Crystal & Symmetry & Case & Functional & Remark & Result \\
\hline
CaB$_{6}$ & Pm$\bar{3}$m, cubic & +2.4% (110) biaxial strain & DFT-PBE & - & energy relative to the unstrained cell 9.651 meV/atom; mean in-plane stress, positive in tension 6.330 GPa \\
Ta$_{2}$W$_{3}$Ge$_{2}$Si$_{8}$ & Fmm2, orthorhombic & +1% (001) biaxial strain & MACE-MPA-0 (machine-learned potential) & - & energy relative to the unstrained cell 4.151 meV/atom; mean in-plane stress, positive in tension 4.590 GPa \\
monoclinic ZrO$_{2}$ & P2$_{1}$/c, monoclinic & -1.6% (100) biaxial strain & PET-MAD-S 1.6 (machine-learned potential) & - & energy relative to the unstrained cell 7.023 meV/atom; mean in-plane stress, positive in tension -5.913 GPa \\
Hf$_{2}$Ti$_{2}$VN$_{5}$ & C2/m, monoclinic & -1% (001) biaxial strain & MACE-MPA-0 (machine-learned potential) & - & energy relative to the unstrained cell 3.176 meV/atom; mean in-plane stress, positive in tension -4.944 GPa \\
Zn3InGaO6 & R3m & +2% uniaxial strain along [0001] & DFT-PBE & - & energy relative to the unstrained cell 2.473 meV/atom; uniaxial stress, positive in tension 3.442 GPa \\
SiGe & Pmma, orthorhombic & -3% (010) biaxial strain & Tersoff (force field) & - & energy relative to the unstrained cell 24.38 meV/atom; mean in-plane stress, positive in tension -6.379 GPa \\
Ti$_{4}$CN$_{3}$ & Pm$\bar{3}$m, cubic & under uniaxial strain of -0.5% in the [110] direction & GFN1-xTB (tight binding) & - & energy relative to the unstrained cell 0.136 meV/atom; uniaxial stress, positive in tension -1.521 GPa \\
Ga$_{3}$PAs$_{2}$ & P6$_{3}$mc, hexagonal & +1.6% (10$\bar{1}$0) biaxial strain & DFT-PBE & - & energy relative to the unstrained cell 5.263 meV/atom; mean in-plane stress, positive in tension 2.242 GPa \\
SnSSe & Cm, monoclinic & +2.4% (100) biaxial strain, out-of-plane dimension fixed & PBE+D3(BJ) & - & energy relative to the unstrained cell 8.581 meV/atom; mean in-plane stress, positive in tension 2.285 GPa \\
Mg$_{2}$TiGeO$_{6}$ & R3, rhombohedral & -3% (0001) biaxial strain, out-of-plane dimension fixed & DFT (LDA) & - & energy relative to the unstrained cell 30.76 meV/atom; mean in-plane stress, positive in tension -17.41 GPa \\
GaBP$_{2}$ & P3m1, trigonal & +0.5% (0001) biaxial strain & PET-OMat-S (machine-learned potential) & - & energy relative to the unstrained cell 0.587 meV/atom; mean in-plane stress, positive in tension 1.128 GPa \\
alpha-PbO2-type TiO$_{2}$ & - & -1.2% (010) biaxial strain & PET-OMat-S (machine-learned potential) & - & energy relative to the unstrained cell 3.425 meV/atom; mean in-plane stress, positive in tension -4.373 GPa \\
InAl$_{3}$PAs$_{3}$ & Pm, monoclinic & ε = -2.4% along [001], all other strain components zero & PET-OMat-S (machine-learned potential) & - & energy relative to the unstrained cell 5.124 meV/atom; uniaxial stress, positive in tension -2.879 GPa \\
Ga$_{6}$Al$_{2}$NP$_{7}$ & Pm, monoclinic & +1.6% (100) biaxial strain & GFN1-xTB (tight binding) & - & energy relative to the unstrained cell 4.542 meV/atom; mean in-plane stress, positive in tension 2.110 GPa \\
Cu$_{2}$AuIn$_{2}$ & P3m1, trigonal & +1% (10$\bar{1}$0) biaxial strain & PET-OMAD-S (machine-learned potential) & - & energy relative to the unstrained cell 1.567 meV/atom; mean in-plane stress, positive in tension 1.427 GPa \\
SnGe$_{4}$SeTe$_{4}$ & Cm, monoclinic & +1% (010) biaxial strain & PET-OMAD-S (machine-learned potential) & - & energy relative to the unstrained cell 1.202 meV/atom; mean in-plane stress, positive in tension 0.711 GPa \\
In$_{6}$PAs$_{5}$ & P3m1, trigonal & +2.4% (0001) biaxial strain, out-of-plane dimension fixed & GFN1-xTB (tight binding) & - & energy relative to the unstrained cell 11.67 meV/atom; mean in-plane stress, positive in tension 2.658 GPa \\
Cd$_{2}$Hg$_{2}$S$_{3}$Se & P3m1, trigonal & -2% (10$\bar{1}$0) biaxial strain & Stillinger-Weber (force field) & - & energy relative to the unstrained cell 7.375 meV/atom; mean in-plane stress, positive in tension -2.339 GPa \\
CuMnSb & I-4m2 & -2% biaxial strain in the (001) plane & MACE-MPA-0 (machine-learned potential) & - & energy relative to the unstrained cell 4.181 meV/atom; mean in-plane stress, positive in tension -1.761 GPa \\
GeSi$_{14}$C & P3m1, trigonal & ε = +1.6% along [11$\bar{2}$0], all other strain components zero & GFN1-xTB (tight binding) & doubtful: the cells may differ in a second way, such as a distortion that only some of them made, so their differences needn't come from the stated change & energy relative to the unstrained cell 1.663 meV/atom; uniaxial stress, positive in tension 2.065 GPa \\
SnSi3C2Ge2 & Pm & +1.6% biaxial strain in the (010) plane, other dimensions held & SevenNet-0 (machine-learned potential) & - & energy relative to the unstrained cell 6.112 meV/atom; mean in-plane stress, positive in tension 3.553 GPa \\
PbTiO$_{3}$ & Amm2, orthorhombic & +2% (001) biaxial strain, out-of-plane dimension fixed & DFT-PBE & - & energy relative to the unstrained cell 9.629 meV/atom; mean in-plane stress, positive in tension 5.631 GPa \\
Sc2GaAlO6 & Cm & +3.6% biaxial strain in the (100) plane & DFT-PBEsol & - & energy relative to the unstrained cell 15.62 meV/atom; mean in-plane stress, positive in tension 6.319 GPa \\
NbHf$_{3}$O$_{8}$ & P2/m, monoclinic & under uniaxial strain of +2% in the [010] direction & DFT-r2SCAN & - & energy relative to the unstrained cell 5.237 meV/atom; uniaxial stress, positive in tension 6.823 GPa \\
Sb$_{3}$As & R$\bar{3}$m, rhombohedral & +3% (0001) biaxial strain, out-of-plane dimension fixed & PET-OMAD-S (machine-learned potential) & - & energy relative to the unstrained cell 16.65 meV/atom; mean in-plane stress, positive in tension 3.016 GPa \\
GeSi$_{3}$O$_{8}$ & Cmmm, orthorhombic & +1% (001) biaxial strain, out-of-plane dimension fixed & rigid-ion Morse (force field) & - & energy relative to the unstrained cell 3.095 meV/atom; mean in-plane stress, positive in tension 5.548 GPa \\
SnGe$_{3}$Te$_{4}$ & Cm, monoclinic & -0.5% (001) biaxial strain & DFT-PBEsol & - & energy relative to the unstrained cell 0.331 meV/atom; mean in-plane stress, positive in tension -0.344 GPa \\
CoNiSi$_{4}$ & R$\bar{3}$m, rhombohedral & under uniaxial strain of +1.5% in the [11$\bar{2}$0] direction & optB88-vdW & doubtful: it includes the strain energy of another functional's geometry & energy relative to the unstrained cell -0.286 meV/atom \\
Ga$_{3}$PAsSb & Imm2, orthorhombic & under uniaxial strain of +2.4% in the [001] direction & DFT-PBEsol & - & energy relative to the unstrained cell 3.108 meV/atom; uniaxial stress, positive in tension 1.870 GPa \\
Cs$_{2}$Sn$_{2}$Cl$_{3}$Br$_{3}$ & P$\bar{4}$m2, tetragonal & under uniaxial strain of +2.4% in the [100] direction & DFT-PBE & - & energy relative to the unstrained cell 2.598 meV/atom; uniaxial stress, positive in tension 0.904 GPa \\
As & - & 2D sheet, biaxial in-plane strain ε = -2% & PET-OMAD-S (machine-learned potential) & - & energy relative to the unstrained cell 6.203 meV/atom; mean in-plane stress, positive in tension -1.311 N/m \\
MgGeN$_{2}$ & P3m1, trigonal & ε = +1.6% along [0001], all other strain components zero & PET-OMat-S (machine-learned potential) & - & energy relative to the unstrained cell 2.705 meV/atom; uniaxial stress, positive in tension 4.198 GPa \\